DFT results

Q: What does HSE06 give for LiThNSe (space group R-3m) (+6.75% shear strain between [11-20] and [1-100])?
A: The calculated energy band gap is 2.7 eV.

Q: What does PBEsol give for Cd₃N₂ (cadmium nitride) (space group R-3c, #167)?
A: The calculated energy band gap is 0.0 eV.

Task: estimate the HSE06 result for BaGa2Se4 (space group I4/m).
Answer: calculated energy band gap 3.2 eV

Task: estimate the HSEsol result for intermetallic Zr₃Au₃Cu₂ (space group P-62m, #189).
Answer: calculated energy band gap 0.0 eV